TiRh3 (Pm-3m) / LAK / density of states within about 0.2 eV of the Fermi level: 0.839 states/eV per atom / mean Fermi velocity: 4.313 10⁵ m/s
hexagonal close-packed Ag / vdW-DF-C09 (remark: without LO-TO splitting) / top optical phonon: 197 cm⁻¹
CaSi2 (I4/mmm) / MACE-MPA-0 (machine-learned potential) (remark: doubtful: the cell is unstable against strain in DFT) / elastic constant C11: 51.13 GPa / elastic constant C12: 34.14 GPa / elastic constant C13: -3.39 GPa / elastic constant C33: 145.8 GPa / elastic constant C44: -17.28 GPa
NbRuRhAl (P4mm) / PET-OMat-S (machine-learned potential) / elastic constant C44: 89.92 GPa / Poisson's ratio (Hill average): 0.343 / longitudinal speed of sound in a polycrystal: 5.781 km/s / transverse speed of sound in a polycrystal: 2.830 km/s / elastic Debye temperature: 384.7 K